{"formula": "Sn3Bi", "sg": "I-42d", "xc": "SevenNet-0 (machine-learned potential)", "elastic constant C11 [GPa]": 55.50, "elastic constant C12 [GPa]": 37.00, "elastic constant C13 [GPa]": 25.84, "elastic constant C33 [GPa]": 66.70, "elastic constant C44 [GPa]": 1.32}
{"formula": "Ac2Y4O8IBr", "sg": "I4/mmm", "xc": "MACE-MPA-0+D3(BJ) (machine-learned potential)", "elastic constant C11 [GPa]": 171.2, "elastic constant C12 [GPa]": 48.59, "elastic constant C13 [GPa]": 22.09, "elastic constant C33 [GPa]": 71.00, "elastic constant C44 [GPa]": -13.20}
{"formula": "Pt6In2SnSb", "sg": "P-6m2", "xc": "SevenNet-0 (machine-learned potential)", "elastic constant C11 [GPa]": 151.5, "elastic constant C12 [GPa]": 163.6, "elastic constant C13 [GPa]": 112.8, "elastic constant C33 [GPa]": 264.5, "elastic constant C44 [GPa]": 13.62}
{"formula": "Ba2In", "sg": "P-62m", "xc": "DFT (PBEsol)", "elastic constant C11 [GPa]": 19.06, "elastic constant C12 [GPa]": 22.98, "elastic constant C13 [GPa]": 12.57, "elastic constant C33 [GPa]": 29.92, "elastic constant C44 [GPa]": 11.90}